With HSE06 ΔSCF on r²SCAN+rVV10 geometries, we obtain for a surface Hf atom (bonded to 3 O and 4 F, and to S of the adsorbate; 2.1 Å below the adsorbate-free surface's top heavy atom) beside intact adsorbed BuSH on fluorinated monoclinic HfO2(-111), with 18.3 F per nm² (coverage 0.76 per nm²) (remark: its lab check passed, but had no case like this; the surface is metastable, as it has a lower form; a bond of the surface opens; less sure, as electrons probably drifted into a level that the hole pulls down; less sure for a transition metal in a compound) a hafnium 4f7/2 core-electron binding energy shift (ΔCEBE) from the same level in the substrate of 0.86 eV.